Computed values

BiNa$_{2}$O$_{6}$Ru in R$\bar{3}$ was studied in DFT-r2SCAN, where its density equals 5.70 g/cm³ and its cohesive energy equals 4.09 eV/atom. Within r2SCAN+U, HfMn$_{2}$MoO$_{6}$ in R3 is found to have a density of 6.77 g/cm³. Li$_{4}$O$_{4}$Ti in P$\bar{4}$2$_{1}$c was studied in DFT-r2SCAN, where its density equals 2.74 g/cm³, its energy above competing phases equals 91 meV/atom and its cohesive energy equals 4.98 eV/atom. Cl$_{3}$CsNi in P6$_{3}$/mmc was studied in r2SCAN+U, where its density equals 3.65 g/cm³ and its energy above competing phases equals -58 meV/atom.